Relaxed structures from a DFT study of P substituting for Ti at the coincidence interface of C54 TiSi2(001) with Ta-terminated WC-type TaN(0001)

They can include metastable forms and reference structures, such as a clean host or a free molecule. Learned potentials proposed many of the starting structures, and made any amorphous part.

A slab (N57PSi84Ta76Ti41), relaxed in r2SCAN with the first 59 atoms held:
259
Lattice="11.873 4.1324 0 2.3153 12.3972 0 0 0 34.83" pbc="T T F"
N 11.844 4.145 13.745
N 8.96 4.377 13.738
N 6.085 4.59 13.733
N 10.556 6.762 13.746
N 7.686 6.989 13.722
N 4.837 7.207 13.717
N 1.982 7.398 13.747
N 12.201 9.172 13.735
N 6.466 9.595 13.705
N 3.54 9.807 13.711
N 9.671 14.342 13.713
N 4.454 2.196 13.775
N 1.575 2.393 13.783
N 3.201 4.788 13.755
N 9.325 9.377 13.777
N 10.945 11.767 13.788
N 8.063 11.978 13.762
N 5.159 12.203 13.761
N 12.563 14.166 13.763
Ta 7.452 3.585 15.12
Ta 4.952 8.907 15.101
Ta 4.6 3.892 15.247
Ta 1.677 4.059 15.21
Ta 11.893 5.793 15.221
Ta 8.993 6.063 15.205
Ta 6.201 6.26 15.228
Ta 3.402 6.442 15.21
Ta 10.73 8.451 15.205
Ta 7.803 8.623 15.22
Ta 2.095 9.028 15.248
Ta 12.369 10.837 15.216
Ta 6.556 11.261 15.179
Ta 3.634 11.432 15.209
Ta 11.091 13.462 15.218
Ta 8.157 13.649 15.183
Ta 2.965 1.464 15.34
Ta 9.436 11.041 15.331
Ta 12.641 15.888 15.252
Si 10.111 5.504 17.448
Si 2.297 7.098 17.423
Si 11.968 9.564 17.449
Si 7.32 9.838 17.435
Si 5.025 10.939 17.399
Si 9.688 13.972 17.405
Si 5.088 2.686 17.46
Si 5.08 5.472 17.479
Si 7.348 7.04 17.46
Si 12.4 7.008 17.458
Ti 7.539 4.386 17.619
Ti 4.884 8.118 17.614
Si 2.646 9.87 17.597
Si 12.076 15.005 17.581
Ti 2.792 4.176 17.679
Ti 9.619 8.371 17.657
Ti 11.904 12.332 17.666
Ti 2.766 12.532 17.655
Ti 7.364 12.45 17.655
Si 2.771 1.491 17.88
Si 9.625 11.016 17.877
Ta 2.973 1.469 6.51
Ta 7.47 3.642 6.503
Ta 4.588 3.86 6.507
Ta 1.707 4.078 6.51
Ta 11.966 5.819 6.509
Ta 9.086 6.036 6.504
Ta 6.204 6.253 6.501
Ta 3.323 6.47 6.504
Ta 10.701 8.429 6.508
Ta 7.821 8.647 6.503
Ta 4.939 8.864 6.5
Ta 2.058 9.081 6.504
Ta 12.316 10.82 6.508
Ta 9.436 11.039 6.509
Ta 6.555 11.258 6.506
Ta 3.674 11.475 6.506
Ta 11.05 13.43 6.507
Ta 8.169 13.648 6.508
Ta 12.666 15.823 6.506
N 4.471 2.192 7.983
N 1.591 2.411 7.985
N 11.849 4.152 7.981
N 8.969 4.368 7.977
N 6.086 4.585 7.977
N 3.206 4.802 7.981
N 10.585 6.762 7.981
N 7.704 6.979 7.975
N 4.822 7.195 7.974
N 1.941 7.413 7.979
N 12.2 9.153 7.983
N 9.32 9.373 7.981
N 6.439 9.59 7.975
N 3.556 9.807 7.976
N 10.934 11.763 7.983
N 8.055 11.981 7.982
N 5.172 12.2 7.981
N 12.549 14.155 7.98
N 9.668 14.371 7.98
Ta 2.971 1.469 9.411
Ta 7.468 3.642 9.397
Ta 4.586 3.859 9.404
Ta 1.706 4.077 9.408
Ta 11.964 5.819 9.407
Ta 9.084 6.036 9.399
Ta 6.204 6.253 9.395
Ta 3.322 6.469 9.399
Ta 10.7 8.429 9.405
Ta 7.821 8.647 9.398
Ta 4.939 8.864 9.392
Ta 2.058 9.08 9.4
Ta 12.316 10.82 9.406
Ta 9.436 11.039 9.409
Ta 6.554 11.258 9.401
Ta 3.672 11.475 9.402
Ta 11.05 13.429 9.404
Ta 8.168 13.647 9.405
Ta 12.665 15.823 9.402
N 4.823 7.195 10.845
N 6.442 9.592 10.847
N 3.555 9.808 10.849
N 4.466 2.191 10.867
N 1.59 2.409 10.869
N 11.846 4.152 10.86
N 8.968 4.368 10.852
N 6.084 4.584 10.852
N 3.205 4.799 10.859
N 10.582 6.762 10.859
N 7.703 6.98 10.851
N 1.944 7.412 10.858
N 12.2 9.154 10.862
N 9.322 9.376 10.861
N 10.935 11.761 10.865
N 8.057 11.98 10.861
N 5.171 12.204 10.863
N 12.551 14.155 10.859
N 9.668 14.368 10.855
Ta 2.965 1.468 12.335
Ta 7.466 3.639 12.291
Ta 4.583 3.855 12.313
Ta 1.704 4.075 12.317
Ta 11.957 5.819 12.316
Ta 9.082 6.037 12.303
Ta 6.201 6.252 12.294
Ta 3.327 6.464 12.304
Ta 10.699 8.433 12.312
Ta 7.825 8.654 12.299
Ta 4.942 8.866 12.281
Ta 2.059 9.081 12.308
Ta 12.321 10.821 12.314
Ta 9.443 11.039 12.332
Ta 6.557 11.261 12.303
Ta 3.67 11.477 12.304
Ta 11.054 13.424 12.312
Ta 8.168 13.643 12.307
Ta 12.662 15.821 12.311
Ti 3.793 6.255 19.611
Ti 8.619 6.257 19.613
Si 8.688 3.507 19.706
Si 10.973 4.832 19.721
Si 1.405 4.881 19.698
Si 6.186 4.852 19.682
Si 11.001 7.627 19.681
Si 6.231 7.661 19.692
Si 3.721 8.994 19.711
Ti 6.154 10.382 19.7
Si 13.294 11.804 19.729
Ti 8.565 14.521 19.704
Ti 1.462 2.148 19.81
Si 3.919 3.487 19.781
Si 8.489 9.031 19.768
Ti 10.943 10.357 19.802
Si 3.852 11.781 19.805
Si 8.532 11.797 19.826
Si 6.193 13.109 19.832
Si 10.862 13.121 19.81
Ti 13.298 14.514 19.775
Si 6.278 3.532 21.839
Si 3.772 4.891 21.835
Si 8.558 4.879 21.819
Ti 6.199 6.25 21.831
Si 3.842 7.631 21.834
Si 8.611 7.629 21.83
Si 1.454 0.725 21.911
Ti 3.846 2.138 21.912
Si 1.508 3.556 21.912
Ti 10.975 6.246 21.856
Ti 1.431 6.256 21.881
Si 10.901 8.949 21.898
Si 6.121 8.976 21.852
Ti 3.797 10.357 21.901
Ti 8.548 10.377 21.905
Si 6.189 11.749 21.908
Si 10.957 11.777 21.904
Si 13.262 13.124 21.897
Si 8.515 13.156 21.898
Ti 10.925 14.544 21.895
Si 13.327 15.906 21.882
Ti 5.029 4.188 23.942
Si 0.314 1.453 24.023
Si 7.365 2.827 24.012
Ti 9.774 4.189 23.978
Si 2.657 5.576 24.046
Si 7.402 5.555 23.99
Si 4.974 6.938 23.961
Si 9.726 6.922 23.966
Ti 2.608 8.287 24.019
Ti 7.368 8.314 23.975
Ti 12.138 8.316 24.04
Si 5.014 9.667 24.039
Si 9.793 9.721 24.004
Si 2.581 11.079 24.012
Si 7.334 11.06 24.003
Si 12.112 11.06 24.042
Ti 4.987 12.461 24.038
Ti 9.733 12.457 24.009
Si 12.126 13.832 24.016
Si 7.388 13.862 23.993
Si 2.601 2.798 24.05
Si 4.821 5.567 26.007
Si 7.484 6.939 26.04
Si 4.976 2.813 26.126
Si 9.776 5.558 26.094
Ti 9.755 8.315 26.115
Si 2.598 9.708 26.11
Si 7.414 9.723 26.128
Si 11.992 9.688 26.128
Si 4.984 11.042 26.144
Ti 7.38 12.469 26.098
Si 9.768 13.859 26.121
Si 12.059 15.226 26.136
Si 2.74 1.453 26.224
Ti 2.647 4.148 26.247
Ti 7.352 4.22 26.209
Si 2.799 6.928 26.194
Si 12.115 6.927 26.2
Si 9.694 11.098 26.158
Ti 2.605 12.463 26.182
Ti 12.133 12.469 26.186
Ti 5.08 8.273 26.258
Si 6.081 6.121 27.879
Si 1.535 5.997 27.972
Si 8.713 3.533 28.234
Si 4.672 4.119 28.19
Si 10.8 5.065 28.227
Ti 8.611 6.358 28.227
Si 8.527 9.052 28.193
Si 3.731 9.306 28.181
Ti 8.531 14.438 28.248
Ti 13.335 14.632 28.246
Ti 1.406 2.006 28.315
Si 11.056 7.721 28.288
Ti 6.193 10.368 28.273
Ti 10.86 10.444 28.305
Si 4.024 11.786 28.278
Si 8.496 11.771 28.266
Si 6.236 13.076 28.349
Si 10.815 13.229 28.271
P 2.522 4.178 28.887
Si 12.83 12.235 28.896
Si 6.644 8.007 29.191

A slab (N57Si84Ta76Ti42), relaxed in r2SCAN with the first 59 atoms held:
259
Lattice="11.873 4.1324 0 2.3153 12.3972 0 0 0 34.83" pbc="T T F"
N 11.844 4.145 13.745
N 8.96 4.377 13.738
N 6.085 4.59 13.733
N 10.556 6.762 13.746
N 7.686 6.989 13.722
N 4.837 7.207 13.717
N 1.982 7.398 13.747
N 12.201 9.172 13.735
N 6.466 9.595 13.705
N 3.54 9.807 13.711
N 9.671 14.342 13.713
N 4.454 2.196 13.775
N 1.575 2.393 13.783
N 3.201 4.788 13.755
N 9.325 9.377 13.777
N 10.945 11.767 13.788
N 8.063 11.978 13.762
N 5.159 12.203 13.761
N 12.563 14.166 13.763
Ta 7.452 3.585 15.12
Ta 4.952 8.907 15.101
Ta 4.6 3.892 15.247
Ta 1.677 4.059 15.21
Ta 11.893 5.793 15.221
Ta 8.993 6.063 15.205
Ta 6.201 6.26 15.228
Ta 3.402 6.442 15.21
Ta 10.73 8.451 15.205
Ta 7.803 8.623 15.22
Ta 2.095 9.028 15.248
Ta 12.369 10.837 15.216
Ta 6.556 11.261 15.179
Ta 3.634 11.432 15.209
Ta 11.091 13.462 15.218
Ta 8.157 13.649 15.183
Ta 2.965 1.464 15.34
Ta 9.436 11.041 15.331
Ta 12.641 15.888 15.252
Si 10.111 5.504 17.448
Si 2.297 7.098 17.423
Si 11.968 9.564 17.449
Si 7.32 9.838 17.435
Si 5.025 10.939 17.399
Si 9.688 13.972 17.405
Si 5.088 2.686 17.46
Si 5.08 5.472 17.479
Si 7.348 7.04 17.46
Si 12.4 7.008 17.458
Ti 7.539 4.386 17.619
Ti 4.884 8.118 17.614
Si 2.646 9.87 17.597
Si 12.076 15.005 17.581
Ti 2.792 4.176 17.679
Ti 9.619 8.371 17.657
Ti 11.904 12.332 17.666
Ti 2.766 12.532 17.655
Ti 7.364 12.45 17.655
Si 2.771 1.491 17.88
Si 9.625 11.016 17.877
Ta 2.973 1.469 6.51
Ta 7.47 3.642 6.503
Ta 4.588 3.86 6.507
Ta 1.707 4.078 6.51
Ta 11.966 5.819 6.509
Ta 9.086 6.036 6.504
Ta 6.204 6.253 6.501
Ta 3.323 6.47 6.504
Ta 10.701 8.429 6.508
Ta 7.821 8.647 6.503
Ta 4.939 8.864 6.5
Ta 2.058 9.081 6.504
Ta 12.316 10.82 6.508
Ta 9.436 11.039 6.509
Ta 6.555 11.258 6.506
Ta 3.674 11.475 6.506
Ta 11.05 13.43 6.507
Ta 8.169 13.648 6.508
Ta 12.666 15.823 6.506
N 4.471 2.192 7.983
N 1.591 2.411 7.985
N 11.849 4.152 7.981
N 8.969 4.368 7.977
N 6.086 4.585 7.977
N 3.206 4.802 7.981
N 10.585 6.762 7.981
N 7.704 6.979 7.975
N 4.822 7.195 7.974
N 1.941 7.413 7.979
N 12.2 9.153 7.983
N 9.32 9.373 7.981
N 6.439 9.59 7.975
N 3.556 9.807 7.976
N 10.934 11.763 7.983
N 8.055 11.981 7.982
N 5.172 12.2 7.981
N 12.549 14.155 7.98
N 9.668 14.371 7.98
Ta 2.971 1.469 9.411
Ta 7.468 3.642 9.397
Ta 4.586 3.858 9.404
Ta 1.706 4.077 9.408
Ta 11.964 5.819 9.407
Ta 9.084 6.036 9.399
Ta 6.204 6.253 9.395
Ta 3.322 6.469 9.399
Ta 10.7 8.429 9.405
Ta 7.821 8.647 9.398
Ta 4.939 8.864 9.392
Ta 2.058 9.08 9.4
Ta 12.316 10.82 9.406
Ta 9.436 11.039 9.409
Ta 6.554 11.258 9.401
Ta 3.672 11.475 9.402
Ta 11.05 13.429 9.404
Ta 8.168 13.647 9.405
Ta 12.665 15.823 9.402
N 4.823 7.195 10.845
N 6.442 9.592 10.847
N 3.555 9.808 10.849
N 4.466 2.191 10.867
N 1.59 2.408 10.869
N 11.846 4.152 10.86
N 8.968 4.368 10.852
N 6.084 4.584 10.852
N 3.205 4.799 10.859
N 10.582 6.762 10.859
N 7.703 6.98 10.851
N 1.944 7.412 10.858
N 12.2 9.154 10.862
N 9.322 9.376 10.861
N 10.935 11.761 10.865
N 8.057 11.98 10.861
N 5.171 12.204 10.863
N 12.551 14.155 10.86
N 9.668 14.368 10.855
Ta 2.965 1.468 12.335
Ta 7.466 3.639 12.291
Ta 4.583 3.855 12.313
Ta 1.704 4.075 12.317
Ta 11.957 5.819 12.316
Ta 9.082 6.037 12.303
Ta 6.2 6.252 12.294
Ta 3.327 6.464 12.304
Ta 10.699 8.433 12.312
Ta 7.825 8.654 12.299
Ta 4.942 8.866 12.282
Ta 2.059 9.081 12.308
Ta 12.321 10.821 12.314
Ta 9.443 11.039 12.332
Ta 6.557 11.261 12.303
Ta 3.67 11.477 12.304
Ta 11.054 13.424 12.312
Ta 8.168 13.643 12.307
Ta 12.662 15.821 12.311
Ti 3.793 6.253 19.607
Ti 8.617 6.256 19.619
Si 8.687 3.51 19.715
Si 6.187 4.847 19.684
Si 10.972 4.834 19.725
Si 1.404 4.881 19.698
Si 11.001 7.624 19.683
Si 6.231 7.653 19.688
Si 3.726 8.994 19.705
Ti 6.156 10.377 19.692
Si 13.296 11.81 19.725
Ti 8.564 14.521 19.708
Ti 1.46 2.149 19.804
Si 3.915 3.482 19.775
Si 8.489 9.027 19.77
Ti 10.945 10.358 19.808
Si 3.854 11.78 19.796
Si 8.532 11.795 19.83
Si 6.196 13.104 19.827
Si 10.863 13.125 19.817
Ti 13.3 14.522 19.774
Si 6.276 3.531 21.845
Si 3.777 4.886 21.825
Si 8.557 4.879 21.837
Ti 6.203 6.246 21.835
Si 3.84 7.622 21.812
Si 8.624 7.632 21.842
Si 6.135 8.969 21.841
Si 1.448 0.723 21.895
Ti 3.854 2.131 21.901
Si 1.498 3.554 21.903
Ti 10.972 6.249 21.867
Ti 1.418 6.267 21.872
Si 10.901 8.947 21.914
Ti 3.79 10.357 21.887
Ti 8.562 10.368 21.909
Si 6.202 11.737 21.887
Si 10.956 11.781 21.919
Si 13.241 13.136 21.883
Si 8.52 13.154 21.909
Ti 10.919 14.545 21.912
Si 13.32 15.909 21.897
Si 0.328 1.448 24.036
Si 2.589 2.77 24.013
Si 7.368 2.835 24.02
Ti 5.006 4.196 23.955
Ti 9.781 4.201 24.006
Si 2.636 5.591 23.986
Si 7.406 5.567 24.006
Si 4.986 6.939 23.959
Si 9.729 6.933 24
Ti 2.624 8.332 23.953
Ti 7.374 8.314 23.98
Si 5.028 9.675 23.992
Si 9.815 9.717 24.039
Si 7.351 11.048 23.993
Si 2.581 11.066 24.023
Ti 4.992 12.437 23.99
Ti 9.732 12.447 24.029
Si 12.143 13.826 24.047
Si 7.377 13.88 24.003
Ti 12.149 8.313 24.052
Si 12.108 11.074 24.08
Si 4.743 5.59 25.999
Si 2.772 6.997 26.035
Si 2.722 1.405 26.135
Ti 2.558 4.162 26.147
Si 9.82 5.593 26.141
Si 7.53 6.972 26.062
Si 7.486 9.714 26.135
Si 5.054 11.013 26.086
Ti 7.398 12.471 26.067
Si 9.742 13.881 26.122
Si 4.91 2.857 26.168
Ti 7.333 4.209 26.198
Ti 5.103 8.291 26.181
Ti 9.819 8.32 26.213
Si 2.702 9.671 26.154
Si 12.088 9.664 26.226
Si 9.732 11.104 26.201
Ti 2.627 12.438 26.18
Si 12.095 15.225 26.162
Si 12.118 6.906 26.278
Ti 12.172 12.457 26.291
Si 6.072 6.086 27.766
Si 1.595 6.538 27.957
Ti 6.17 2.26 28.197
Si 8.69 3.475 28.238
Ti 6.342 10.494 28.25
Si 4.044 11.545 28.215
Si 6.245 13.127 28.223
Ti 1.363 1.645 28.328
Si 10.699 4.926 28.331
Ti 8.522 6.193 28.271
Si 8.486 8.879 28.329
Si 3.832 9.116 28.305
Si 8.507 11.996 28.332
Si 10.692 13.309 28.295
Ti 13.419 14.638 28.269
Si 3.618 3.201 28.419
Ti 1.072 4.204 28.439
Ti 10.818 10.461 28.373
Si 10.559 7.648 28.78
Si 6.06 8.098 28.832
Si 12.568 12.401 29.255
